Calculations on the (110) surface of Ti2MnFe (space group Fm-3m) with DFT (r2SCAN) yield a surface energy σ of 1.9 J m-2.
With hybrid DFT (HSE06), we obtain for TaVO4 (space group I4_1md) a calculated min. direct gap of 2.79 eV and a calculated band gap including spin-orbit coupling of 2.75 eV.